Calculated properties

compound	symmetry	theory	result
AgZn2RhO4	P-3m1	HSE06	calculated least direct gap 2.19 eV; calculated band gap with spin-orbit coupling 2.12 eV; density 6.81 g/cm³; energy above competing phases 21 meV/atom
orthorhombic Be18Hf18TiTe18	#25	r2SCAN+rVV10	volume 20.5 Å³ per atom
Y2ZnSe4	R-3m	HSE06	calculated band gap 2.03 eV
trigonal Hf4Mo4Re3Cu	#156	r²SCAN	shear modulus 72 GPa; Young's modulus 195 GPa